Computed values

crystal  case  theory  result
gaseous RhCl(CO)2⁺  doublet, cation of: dicarbonylchlororhodium  ωB97X-D3(BJ)  zero-point energy 0.475 eV; lowest harmonic frequency 25 1/cm; highest harmonic frequency ω_max 2329 1/cm
gaseous ZrCl4(NH3)⁺  doublet, cation of: amminetetrachlorozirconium  ωB97X-D3(BJ)  zero-point energy 1.204 eV